{"compound": "Ru4Si3Ge", "space_group": "R3", "system": "+1.2% uniaxial strain along [1-100]", "method": "MACE-MPA-0 (machine-learned potential)", "cell volume per atom [Å³/atom]": 13.6}